Calculated properties

| Formula | Symmetry | Case | expt. | Method | Remark | Result |
|---|---|---|---|---|---|---|
| Pt2GeSi (100) | Pmma | thickness t = 4.9 Å | - | LDA | doubtful: it includes the strain energy of another functional's geometry | surface energy 0.91 J/m² |
| CdMg4SeTe4 | R-3m | neutral tellurium vacancy (next to 3 Cd and 3 Mg), 30-atom host supercell | - | PBEsol | - | mean outward shift of the defect site's first shell of neighbours 0.110 Å; largest shift of a host atom 0.154 Å |
| Al4GeO8 | C2/m | (001) surface, 22.8 Å film | - | r²SCAN | - | mean distance to the nearest neighbour 1.787 Å; distance between the film's outermost nuclei 21.80 Å; shortest distance between two atoms 1.710 Å |
| TaSn2S3Se3 | Cm | - | - | optB86b-vdW | - | density of states within about 0.2 eV of the Fermi level 0.220 states/eV per atom |
| LiI | - | film with its surfaces parallel to the (001) planes, thickness ≈ 15 Å, Cu substituted for the outermost Li | - | PBEsol | - | ionization energy 5.01 eV |
| LiBiO3 | R-3c | - | LiBiO3 (Pccn): optical gap 1.8 eV (diffuse reflectance) | HSE06@PBE | - | calculated band gap 1.49 eV |
| MnFeNi2 (110) | Pmmm | thickness t = 6.3 Å | - | PBE | - | density of states within about 0.2 eV of the Fermi level 0.893 states/eV per atom; spin polarisation near the Fermi level -65.83 %; largest spin moment on one atom 3.735 μB |
| InGaAl2N4 (010) | Cm | thickness t = 6.5 Å | - | PBE0@PBE | - | calculated smallest direct gap 3.425 eV |
| SnTe2 | I4_1/amd | neutral tellurium vacancy, 24-atom host supercell | - | LDA | - | density of states within about 0.4 eV of the Fermi level 0.525 states/eV per atom |
| Fe2Ni (0001) | P-3m1 | thickness t = 12.3 Å | - | MACE-MPA-0 (machine-learned potential) | - | surface energy 2.57 J/m² |
| TiGeO4 | Cmmm | (010) surface, 9.6 Å film | - | PBEsol | - | electron affinity 6.69 eV |
| ferroelectric LiTaO3 (11-20) | - | thickness t = 10.3 Å | - | PBE0@PBE | - | ionization energy 8.34 eV |
| Al4As3P | P-43m | neutral phosphorus vacancy, 32-atom host supercell | - | r²SCAN | - | mean outward shift of the defect site's first shell of neighbours -0.140 Å; largest shift of a host atom 0.140 Å |
| CoCuGeSi | Pmn21 | - | - | PBE | - | volume 13.3 Å³ per atom |
| HfZrS2Se2 | P3m1 | chlorine on the sulfur site (next to 3 Hf), substituted fraction x = 1/8 | - | PET-OMat-S (machine-learned potential) | doubtful: it includes the strain energy of another functional's geometry | substitution energy -0.27 eV |
| SnPb2HgSeTe3 | Pm | - | - | SevenNet-0 (machine-learned potential) | - | volume 33.2 Å³ per atom |
| TaNbWSe4S2 | - | neutral sulfur vacancy (next to 2 Ta and 1 W) in a sheet, 27-atom supercell, referenced to the pure elements | - | PBE | doubtful: it includes the strain energy of another functional's geometry | formation energy 2.92 eV |
| NaBiZrTiO6 | Cm | - | - | MACE-MPA-0 (machine-learned potential) | - | volume 17.0 Å³ per atom |
| WTeS | C2/m | ultrathin sheet, 2 monolayers | - | HSE06@PBE | - | ionization energy 4.81 eV |
| ZrCu2Cd (110) | Fm-3m | thickness t = 9.1 Å | - | PBE | - | mean distance to the nearest neighbour 2.711 Å; distance between the film's outermost nuclei 6.802 Å; shortest distance between two atoms 2.685 Å |
| half-Heusler LiInSn (110) | - | thickness t = 11.8 Å | - | PBEsol | - | mean distance to the nearest neighbour 2.874 Å; distance between the film's outermost nuclei 10.07 Å; shortest distance between two atoms 2.844 Å |
| MgIr2Si | Fm-3m | neutral Ir-on-Mg antisite, 32-atom cell, from the pure elements | - | PBEsol | - | formation energy 3.03 eV |
| Ti3Pt3Ge2Si | P3m1 | - | - | PBE | - | lattice constant a 4.212 Å; lattice constant c 10.33 Å; density 9.442 g/cm³; mean distance to the nearest neighbour 2.562 Å; shortest distance between two atoms 2.529 Å |
| TiHfCN | P4/mmm | - | - | PBE | - | formation energy -1.37 eV per atom |
| CoCuAl | I4mm | - | - | PBEsol | - | volume 11.5 Å³ per atom |
| Al5P2As3 (100) | I-4m2 | thickness t = 4.0 Å | - | HSE06 | - | calculated smallest direct gap 2.926 eV |
| MoO3-II | P2_1/m | ultrathin sheet, 1 monolayer | MoO3 (Pnma): electron affinity 6.4 eV | HSE06@PBE | - | electron affinity 6.33 eV |
| AuCuSn2 (001) | Pnnm | thickness t = 8.7 Å | - | PBE | - | work function 4.40 eV |
| MnFe2Co2 | Imm2 | - | - | r²SCAN | - | calculated band gap 0.00 eV |
| Al4Sb3Bi | Pmm2 | - | - | PBEsol | - | bulk modulus 51 GPa |
| alpha-B | R-3m | - | B (phase not stated): band gap 1.55 eV (298 K) | TPSS | - | calculated band gap 1.48 eV |
| PtNiGeSi (010) | P2_1/m | thickness t = 7.2 Å | - | PBE | - | density of states within about 0.2 eV of the Fermi level 0.559 states/eV per atom |